V2PtN [#194] | r2SCAN | unscreened plasma energy of free electrons: 4.77 eV | least unscreened plasma energy over polarisations: 4.04 eV | lowest plasmon: 11.81 eV | sunlight absorbed by an opaque piece: 35 % | daylight through a 10 nm film: 14 % | width of hyperbolic range: 0.00 eV